Task: estimate the DFT (r2SCAN) result for BaAgF5 (barium silver fluoride) [P-1, #2].
Answer: elastic modulus c24 -7.6 GPa, elastic modulus c25 0.8 GPa, elastic modulus c26 9.2 GPa, elastic modulus c34 13.4 GPa, elastic modulus c35 -0.7 GPa and elastic modulus c36 -0.2 GPa

Task: estimate the DFT (r2SCAN) result for lanthanum fluoride molybdate [C2/m, #12].
Answer: elastic modulus c11 94.3 GPa, elastic modulus c12 29.3 GPa, elastic modulus c13 61.0 GPa, elastic modulus c22 133 GPa, elastic modulus c23 26.8 GPa and elastic modulus c33 112 GPa

Q: What does DFT (r2SCAN) give for the Ca-Ti-Ir-Ga compound CaTiIr2Ga [I-4m2, #119]?
A: The elastic modulus c11 is 162 GPa, the elastic modulus c12 is 107 GPa, the elastic modulus c13 is 123 GPa, the elastic modulus c33 is 225 GPa, the elastic modulus c44 is 31.3 GPa and the elastic modulus c66 is 56.7 GPa.

Task: estimate the DFT (r2SCAN) result for Y6IrS5 (yttrium iridium sulfide) [C2/m, #12].
Answer: elastic modulus c44 59.7 GPa, elastic modulus c55 58.4 GPa, elastic modulus c66 47.9 GPa, elastic modulus c15 -12.9 GPa, elastic modulus c25 13.0 GPa and elastic modulus c35 1.3 GPa

Q: What does r2SCAN+rVV10 give for La4RhIrSe2 [P2/m]?
A: The elastic modulus c44 is 33.9 GPa, the elastic modulus c55 is 33.4 GPa, the elastic modulus c66 is 34.7 GPa, the elastic modulus c15 is -12.1 GPa, the elastic modulus c25 is 11.5 GPa and the elastic modulus c35 is -0.2 GPa.

Q: What does DFT (r2SCAN) give for Sc4Ir2In5 [P2/m]?
A: The elastic modulus c11 is 142 GPa, the elastic modulus c12 is 46.9 GPa, the elastic modulus c13 is 56.5 GPa, the elastic modulus c22 is 115 GPa, the elastic modulus c23 is 60.9 GPa and the elastic modulus c33 is 150 GPa.

Q: What does DFT (r2SCAN) give for the La-Ni-Zn-Sn compound LaNiZnSn2 [P4/nmm, #129]?
A: The elastic modulus c11 is 137 GPa, the elastic modulus c12 is 43.7 GPa, the elastic modulus c13 is 67.2 GPa, the elastic modulus c33 is 118 GPa and the elastic modulus c66 is 40.5 GPa.

Q: What does DFT (r2SCAN) give for calcium nitride hydride [Fd-3m, #227]?
A: The elastic modulus c11 is 106 GPa, the elastic modulus c12 is 35.7 GPa and the elastic modulus c44 is 50.9 GPa.

Q: What does DFT (r2SCAN) give for the Zr-V-Ru compound ZrVRu [Imma, #74]?
A: The elastic modulus c44 is 64.2 GPa, the elastic modulus c55 is 63.1 GPa and the elastic modulus c66 is 60.2 GPa.

Q: What does DFT (r2SCAN) give for LaSnF7 (lanthanum tin fluoride) [P21, #4]?
A: The elastic modulus c44 is 19.4 GPa, the elastic modulus c55 is 19.6 GPa, the elastic modulus c66 is 62.6 GPa, the elastic modulus c15 is 9.9 GPa, the elastic modulus c25 is 11.7 GPa and the elastic modulus c35 is -5.2 GPa.

Q: What does r2SCAN+rVV10 give for KNaCdSnS4 [I-4, #82]?
A: The elastic modulus c16 is 0.4 GPa.

Q: What does DFT (r2SCAN) give for LaNi2SnP (lanthanum nickel tin phosphide) [P4/nmm, #129]?
A: The elastic modulus c11 is 166 GPa, the elastic modulus c12 is 92.4 GPa, the elastic modulus c13 is 76.5 GPa, the elastic modulus c33 is 166 GPa and the elastic modulus c66 is 45.0 GPa.